When an adatom of Ta on free-standing monolayer 2H-WS2 is calculated with DFT-HSE06 (remark: the same atoms are lower as another defect; such sites, shapes and spins missed their lab check), the z(Ta) − z(outer atomic plane), charge state q = +1 is 0.29 Å, the Bader charge of the Ta atom in charge state +1 is 1.42 e, the net spin magnetic moment (q = 0) is 1 μB, the shortest Ta–S interatomic distance at charge 0 is 2.32 Å, the z(Ta) − z(outer atomic plane), charge state q = 0 is 0.23 Å and the Bader charge of the Ta atom in charge state 0 is 1.32 e.